First-principles data

Formula & System & Method & Remark & Result \\
\hline
O-vacancy–H complex near the interface of SiO$_{2}$ on the basal polar faces of 4H-SiC & 5.0 Å inside the amorphous SiO$_{2}$ layer from interface 1, which it forms with the Si face ((0001)) of 4H-SiC & HSE & one site in one model; this method missed its lab check & isotropic 29Si hyperfine parameter at the most spin-polarized atom in charge state 0 -1116.4 MHz \\
Si$_{0.5}$Ge$_{0.5}$(100) with each Si–Ge dimer capped by OH at Si and H at Ge, alternating sides along the row & etch step (*GeH)(*Si)2Si(OH) + HF(g) + H2O(g) → (*GeH)(*Si)SiF(OH) + *SiH + H2O(g) (HF breaking the Si-Si back bond, with H2O as the proton's relay), 1.22 nm² surface cell, reaction at Si breaking its 2.35 Å bond, initial-state bond distances 1.66 Å (O), 2.35 Å (Si), 2.36 Å (Si) and 2.47 Å (Ge) & r2SCAN+rVV10 & not checked against measurements; one random arrangement of the alloy & total binding energy of the two coadsorbed reactants relative to the free molecules and surface (negative if bound) -1.34 eV; reaction energy ΔE at the most favourable site found (isolated reactants to isolated products) -1.04 eV \\